When the reaction Si-H* + GaMe3 → Si-GaMe2* + CH4 (ligand exchange on a hydrogen-ended surface) on Si0.5Ge0.5(100)-(2×1):H surface (one H per dimer atom) (1.22 nm² surface cell) is calculated with RPBE//r²SCAN+rVV10 (remark: not checked against measurements; one random arrangement of the alloy), the transition-state energy relative to the adsorbed state is 1.14 eV, the transition-state energy relative to the separated reactants is 1.50 eV, the ΔE‡_rev (adsorbed products) is 1.99 eV and the overall energy barrier including desorption (largest rise from any state to a later one) is 1.50 eV.

When the reaction Mo(PhEt)(PhEt·H)* + H2 → MoH(PhEt)(PhEt·H)* + H* (with that H on an atom that held the fragment) on amorphous SiO2 with 4.1 OH per nm², carrying the product of O-H* + Mo(PhEt)2 → O-Mo(PhEt)(PhEt·H)* (1.45 nm² cell) is calculated with optB88-vdW//r²SCAN+rVV10 (remark: not checked against measurements; a lower path may exist; a structure isn't fully relaxed; one patch of a glass that a learned potential made; the precursor's own reaction is doubtful; the saddle covers only part of the step; the slab has a lower form), the ΔE‡ (from the adsorbed state) is 1.04 eV and the transition-state energy relative to the separated reactants is 0.94 eV.

We ran RPBE//r²SCAN+rVV10 on the etch step (*Si)GeF3 + HCl(g) → *SiH + GeClF3(g) (HCl breaking the last Ge-Si back bond) on Si(111), with one H on each top Si atom (1.15 nm² cell) (remark: r2SCAN+rVV10 missed its lab check on barriers; a lower path may exist) and found that its intrinsic activation barrier (referenced to the adsorbed reactants) is 2.24 eV, its transition-state energy relative to the separated reactants is 2.23 eV and its ΔE‡_rev (adsorbed products → TS) is 2.12 eV.

When the reaction O-H* + Hf(OtBu)4 → O-Hf(OtBu)3* + tBuOH (first ligand exchange) on hydroxylated α-Al2O3(0001), with 15.3 bridging OH per nm² (1.37 nm² cell) is calculated with HSE06-D3(BJ)//r²SCAN+rVV10 (remark: r2SCAN+rVV10 missed its lab check on barriers; crowded by its periodic images), the transition-state energy relative to the adsorbed state is 0.45 eV, the transition-state energy relative to the separated reactants is -1.47 eV and the ΔE‡_rev (adsorbed products) is 0.64 eV.

When the reaction Hf(NMe2)4 → C8H23HfN4* + H* (by C-H scission, on the surface's metal atoms; Hf(NMe2)4 = tetrakis(dimethylamido)hafnium) on clean TiN(100) surface (1.16 nm² supercell) is calculated with optB88-vdW//r²SCAN+rVV10 (remark: r2SCAN+rVV10 missed its lab check on barriers; crowded by its periodic images), the ΔE‡ (from the adsorbed state) is 1.04 eV and the transition-state energy relative to the separated reactants is -1.77 eV.

When the reaction B2H6(g) → BH3* + BH3(g) (dissociative adsorption; one BH3 stays on the C atom) at the two atoms of one dimer (bare Si and bare C) on otherwise H-terminated Si(001)-(2×1) (2.36 nm² surface cell) is calculated with r²SCAN+rVV10 (remark: this method missed its lab check on barriers; the saddle covers only part of the step), the transition-state energy relative to the adsorbed state is 0.10 eV, the transition-state energy relative to the separated reactants is -0.14 eV and the overall energy barrier including desorption (largest rise from any state to a later one) is 0.60 eV.

We ran rev-vdW-DF2//r²SCAN+rVV10 on the reaction N-H* + HfCp(NMe2)3 → N-Hf(NMe2)3* + CpH (first ligand exchange) on β-Si3N4 (0001) surface with NH2 and NH densities of 6.0 and 6.0 nm⁻², respectively (1.50 nm² surface cell) (remark: r2SCAN+rVV10 missed its lab check on barriers; a higher saddle may lie on the way) and found that its transition-state energy relative to the adsorbed state is 2.05 eV, its transition-state energy relative to the separated reactants is 1.40 eV, its ΔE‡_rev (adsorbed products) is 1.34 eV and its overall energy barrier including desorption (largest rise from any state to a later one) is 2.05 eV.

We ran RPBE//r²SCAN+rVV10 on the reaction Ta(NMe2)5 → Ta(NMe2)4* + NMe2* (Ta(NMe2)5 = pentakis(dimethylamido)tantalum) on bare Mo(110) (1.12 nm² cell) (remark: r2SCAN+rVV10 missed its lab check on barriers; the adsorbed molecule has a nearly broken bond; the saddle covers only part of the step) and found that its ΔE‡ (from the adsorbed state) is -0.12 eV.

We ran RPBE//r²SCAN+rVV10 on the reaction O-H* + O-Zr(NEtMe)3* → (O)2Zr(NEtMe)2* + HNEtMe (later ligand exchange; following O-H* + Zr(NEtMe)4 → O-Zr(NEtMe)3* + HNEtMe; the grafted Zr is bonded to one O and one OH of the surface) on OH-terminated amorphous InGaZnO4 (6.9 OH/nm²) (1.16 nm² surface cell) (remark: r2SCAN+rVV10 missed its lab check on barriers; a higher saddle may lie on the way; may be largely strain; one patch of a glass that a learned potential made; the saddle covers only a later part of the step; the saddle may be that of another motion) and found that its forward barrier from the beginning of the reaction path is 0.16 eV.

When the reaction Hf(NMe2)4 → C8H23HfN4* + H* (by C-H scission; Hf(NMe2)4 = tetrakis(dimethylamido)hafnium) on bare W(110) slab (1.13 nm² supercell) is calculated with r²SCAN+rVV10 (remark: this method missed its lab check on barriers), the ΔE‡ (from the adsorbed state) is 0.40 eV and the transition-state energy relative to the separated reactants is -3.62 eV.

When the reaction Ti(NMe2)3* → Ti(NMe2)2* + NMe2* (further dissociation; following Ti(NMe2)4 → Ti(NMe2)3* + NMe2*; the grafted Ti is bonded to three Ru of the surface) on bare Ru(0001) (1.01 nm² cell) is calculated with rev-vdW-DF2//r²SCAN+rVV10 (remark: not checked against measurements), the Ea is 0.65 eV and the activation energy for the back reaction is 0.09 eV.

When the etch step *TiF3 + *F → TiF4(g) (the Ti is an adatom, and takes F from the terrace) on F-covered Ti(0001) (3.4 F atoms per nm² on the terrace) (1.19 nm² surface cell) is calculated with r²SCAN+rVV10 (remark: not checked against measurements; a higher saddle may lie on the way; r2SCAN+rVV10's magnetism here may be an artefact), the Ea is 0.55 eV, the barrier for the reverse step, starting from the adsorbed products is 0.23 eV and the overall barrier including desorption (largest rise from any state to a later one) is 4.24 eV.

We ran r²SCAN+rVV10 on the reaction O-H* + AlMe2(OiPr) → O-AlMe(OiPr)* + CH4 (first ligand exchange) on OH-terminated amorphous Ta2O5 (4.7 OH/nm²) (1.27 nm² surface cell) (remark: this method missed its lab check on barriers; one patch of a glass that a learned potential made; the saddle covers only part of the step) and found that its transition-state energy relative to the adsorbed state is 0.66 eV, its transition-state energy relative to the separated reactants is -1.91 eV and its ΔE‡_rev (adsorbed products) is 1.81 eV.

We ran ωB97M-V//r²SCAN+rVV10 on the reaction Hf(NMe2)4 → Hf(NMe2)3* + NMe2* (dissociative adsorption) on GaN(10-10) clean surface (0.99 nm² surface cell) (remark: r2SCAN+rVV10 missed its lab check on barriers; a higher saddle may lie on the way; crowded by its periodic images; other bonds change too) and found that its transition-state energy relative to the adsorbed state is 0.52 eV, its transition-state energy relative to the separated reactants is -4.56 eV and its activation energy for the back reaction is 0.08 eV.

We ran RPBE//r²SCAN+rVV10 on the reaction O-ZnEt* + H2O → O-Zn(OH)* + C2H6 (co-reactant's ligand exchange; following O-H* + ZnEt2 → O-ZnEt* + C2H6; the grafted Zn is bonded to one O and one OH of the surface) on bixbyite In2O3(111) with a bridging hydroxyl coverage of 3.4 OH/nm² (1.78 nm² surface cell) (remark: r2SCAN+rVV10 missed its lab check on barriers) and found that its transition-state energy relative to the adsorbed state is 1.60 eV, its transition-state energy relative to the separated reactants is 1.13 eV and its ΔE‡_rev (adsorbed products) is 1.05 eV.